Q: What does r²SCAN give for lead fluoroberyllate (I41/a, no. 88) (temperature: 300)?
A: The lattice thermal conductivity along the most conductive direction at 300 K (BTE, r2SCAN) is 1.47 W/mK, the smallest principal value of the lattice thermal conductivity tensor at 300 K from the Boltzmann transport equation with r²SCAN is 1.09 W/mK, the ratio of maximum to minimum directional lattice thermal conductivity at 300 K from the Boltzmann transport equation with the r2SCAN functional is 1.35, the isotropic average of the lattice thermal conductivity tensor at 300 K without isotopic disorder (phonon Boltzmann equation, r2SCAN meta-GGA) is 1.35 W/mK, the average frequency-normalised phonon linewidth at 300 K (Boltzmann transport, r2SCAN) is 6.4 % and the r2SCAN BTE coherent share of κ_lat at 300 K is 29 %.